DFT results

Sr12As5N2 (space group C2/m) by r2SCAN+rVV10 => states at the Fermi level per eV per atom of its element (Sr 4d) 0.22, states at the Fermi level per eV per atom of its element (As 4s) 0.017, states at the Fermi level per eV per atom of its element (As 4p) 0.081, states at the Fermi level per eV per atom of its element (N 2p) 0.037
HfZr₄Ag (space group #123) by r2SCAN => states at the Fermi level per eV per atom of its element (Hf 5d) 1.20, states at the Fermi level per eV per atom of its element (Zr 4d) 1.10, states at the Fermi level per eV per atom of its element (Ag 4d) 0.043
RhPd2Al3 (space group P-3m1) by r2SCAN => states at the Fermi level per eV per atom of its element (Rh 4d) 0.68, states at the Fermi level per eV per atom of its element (Pd 4d) 0.28, states at the Fermi level per eV per atom of its element (Al 3p) 0.31
Hf3O (space group R-3c) by r2SCAN => states at the Fermi level per eV per atom of its element (Hf 5d) 0.30, states at the Fermi level per eV per atom of its element (O 2p) 0.023
Sc5AgIn6 (space group Immm) by r2SCAN => states at the Fermi level per eV per atom of its element (Sc 3d) 0.84, states at the Fermi level per eV per atom of its element (Ag 4d) 0.070, states at the Fermi level per eV per atom of its element (In 5s) 0.028, states at the Fermi level per eV per atom of its element (In 5p) 0.24
Ba3Ca2Bi4 (space group C2/m) by r2SCAN+rVV10 => states at the Fermi level per eV per atom of its element (Ba 5d) 0.12, states at the Fermi level per eV per atom of its element (Ca 3d) 0.12, states at the Fermi level per eV per atom of its element (Bi 6s) 0.007, states at the Fermi level per eV per atom of its element (Bi 6p) 0.38
Fe₂Sn (space group #62) by r2SCAN => states at the Fermi level per eV per atom of its element (Fe 3d) 0.86, states at the Fermi level per eV per atom of its element (Sn 5s) 0.066, states at the Fermi level per eV per atom of its element (Sn 5p) 0.28
In2BiTe (space group R-3m) by r2SCAN+rVV10 => states at the Fermi level per eV per atom of its element (In 5s) 0.14, states at the Fermi level per eV per atom of its element (In 5p) 0.18, states at the Fermi level per eV per atom of its element (Bi 6s) 0.011, states at the Fermi level per eV per atom of its element (Bi 6p) 0.57, states at the Fermi level per eV per atom of its element (Te 5s) 0.020, states at the Fermi level per eV per atom of its element (Te 5p) 0.15
Pd₅RhTe₁₂ (space group #12) by r2SCAN+rVV10 => states at the Fermi level per eV per atom of its element (Pd 4d) 0.25, states at the Fermi level per eV per atom of its element (Rh 4d) 0.25, states at the Fermi level per eV per atom of its element (Te 5s) 0.019, states at the Fermi level per eV per atom of its element (Te 5p) 0.42
FePtO₂ (space group #166) by r2SCAN+U => states at the Fermi level per eV per atom of its element (Fe 3d) 0.029, states at the Fermi level per eV per atom of its element (Pt 5d) 0.33, states at the Fermi level per eV per atom of its element (O 2p) 0.010
VPN₃ (space group #38) by r2SCAN => states at the Fermi level per eV per atom of its element (V 3d) 0.51, states at the Fermi level per eV per atom of its element (P 3p) 0.023, states at the Fermi level per eV per atom of its element (N 2p) 0.038
LaPt2Al4 (space group Pnma) by r2SCAN => states at the Fermi level per eV per atom of its element (La 5d) 0.58, states at the Fermi level per eV per atom of its element (La 4f) 0.085, states at the Fermi level per eV per atom of its element (Pt 5d) 0.16, states at the Fermi level per eV per atom of its element (Al 3p) 0.27
LiNdGe₂ (space group #62) by r2SCAN => states at the Fermi level per eV per atom of its element (Nd 5d) 0.63, states at the Fermi level per eV per atom of its element (Ge 4s) 0.019, states at the Fermi level per eV per atom of its element (Ge 4p) 0.19
Ca₂LaTi₂O₇ (space group #139) by r2SCAN+U => states at the Fermi level per eV per atom of its element (Ca 3d) 0.011, states at the Fermi level per eV per atom of its element (La 5d) 0.042, states at the Fermi level per eV per atom of its element (La 4f) 0.039, states at the Fermi level per eV per atom of its element (Ti 3d) 0.38, states at the Fermi level per eV per atom of its element (O 2p) 0.017
Y₃MgFe₈ (space group #160) by r2SCAN => states at the Fermi level per eV per atom of its element (Y 4d) 0.45, states at the Fermi level per eV per atom of its element (Fe 3d) 0.58
Y₂CoGa₈ (space group #123) by r2SCAN => states at the Fermi level per eV per atom of its element (Y 4d) 0.36, states at the Fermi level per eV per atom of its element (Co 3d) 0.65, states at the Fermi level per eV per atom of its element (Ga 4s) 0.066, states at the Fermi level per eV per atom of its element (Ga 4p) 0.20